Computed values

Compound, Symmetry, Theory, Result
BaRhBi, P63/mmc, DFT-PBE, magnetic moment 0.0 Bohr magnetons per atom
cubic MgRu₂Sb, #225, DFT-r2SCAN, mean atomic volume 15 Å3/atom